First-principles data

HSE06-D3(BJ)//r²SCAN+rVV10 gives the reaction O-H* + WF6 → O-WF5* + HF (first ligand exchange) on dried amorphous SiO2, with strained, exposed Si and 1.4 free OH per nm² (cell area 1.45 nm²) (remark: not checked against measurements; may bind too strongly, as part of the slab is held; one patch of a glass that a learned potential made) a reactant E<sub>ad</sub> (negative for exothermic adsorption) of -0.57 eV.
HSE06-D3(BJ)//r²SCAN+rVV10 gives the etch step (*Si)3Si(OH) + HCl(g) → (*Si)3SiCl + H2O(g) (HCl replacing OH) on Si(111), with one OH on each top Si atom (1.15 nm² cell) (remark: not checked against measurements; a proton is already shared or passed in the adsorbed state) an initial-state adsorption energy E<sub>ad</sub> (negative for binding) of -0.54 eV.
HSE06-D3(BJ)//r²SCAN+rVV10 gives the etch step (*Ge)2GeBr2 + H2O(g) → (*Ge)GeBr2(OH) + *GeH (H2O breaking the Ge-Ge back bond; once the site has reacted with 1 Br2) on Ge(100)-2×1 with the dangling bond of every dimer atom saturated by one Br (cell area 1.28 nm²) (remark: not checked against measurements; includes the strain of a crowded layer; one ligand starts as a bridge to another atom) an initial-state adsorption energy E<sub>ad</sub> (negative for binding) of -0.26 eV.
rev-vdW-DF2//r²SCAN+rVV10 predicts that the reaction O-H* + SiH3(NiPr2) → O-SiH3* + HNiPr2 (first ligand exchange) on hydroxylated α-phase Al<sub>2</sub>O<sub>3</sub>(0001) slab with 5.1 on-top OH and 5.1 bridging OH per nm² (1.37 nm² supercell) (remark: not checked against measurements) has a pre-reaction adsorption energy, negative when bound of -0.62 eV, an energy of the separated products relative to the separated reactants of -0.81 eV, a reaction energy from separated reactants to adsorbed products, before desorption of -1.25 eV and an energy required to desorb the gaseous product of 0.44 eV.